Simulation summary

Task: estimate the DFT-PBEsol result for Ba2ZnCd3O6 (space group C2, monoclinic).
Answer: max. Γ phonon freq. (computed cell) 552.1 1/cm

Task: estimate the PET-OMat-S (machine-learned potential) result for Sr2SnSiGe (space group Pm, monoclinic).
Answer: max. Γ phonon freq. (computed cell) 297.8 1/cm and enthalpy of mixing ΔH_mix from the Cmmm end members Sr2SnGe2 and Sr2SnSi2 6.137 meV atom⁻¹

Task: estimate the DFT-r2SCAN result for Cs2AgCuTe2 (space group Amm2).
Answer: max. Γ phonon freq. (computed cell) 171.2 1/cm

Task: estimate the SevenNet-0 (machine-learned potential) result for VPdPt2 (space group P4/mmm, tetragonal).
Answer: max. Γ phonon freq. (computed cell) 186.7 1/cm and enthalpy of mixing ΔH_mix from the Pm-3m end members VPt3 and VPd3 -15.13 meV atom⁻¹